Calculations on an isolated neutral Na–Sn atom pair (ΔE = E_pair − ΣE_atom, lowest electronic state identified) with scalar-relativistic r2SCAN (remark: not checked against measurements) yield an interaction energy (0.6 Å apart) of 607.7 eV, an interaction energy (0.7 Å apart) of 372.4 eV, an interaction energy (0.8 Å apart) of 240.3 eV, an interaction energy (0.9 Å apart) of 154.6 eV, an interaction energy (1 Å apart) of 97.52 eV and an interaction energy (1.1 Å apart) of 62.01 eV.
With DD-PBE0 on HSE06 geometries, we obtain for the V_Si-F_i associate in 4H-silicon carbide (4H polytype, charge -2, spin 1/2, on the quasi-cubic site of Si, about Cs symmetry, nucleus: Si with 4 C at 1.82 to 1.90 Å, 1.82 Å from the atom with the most spin, mean of 2 alike) a net spin on the atom (in its Voronoi cell) of 0.005 electrons.